Calculated properties

monoclinic ordered Cd0.375Zn0.625S0.25Te0.75 in Cm, monoclinic, Ga on the Cd site (Ga_Cd) (next to 1 S and 3 Te), 1/6 substitution | r2SCAN+rVV10 (remark: doubtful: it includes the strain energy of another functional's geometry) | ΔE_sub: 0.93 eV
hexagonal Tl3BO3 (thallium(I) orthoborate) in P63/m, hexagonal, Si on the B site (Si_B), 1/4 substitution | hybrid DFT (HSE06) (remark: doubtful: it includes the strain energy of another functional's geometry) | ΔE_sub: 1.35 eV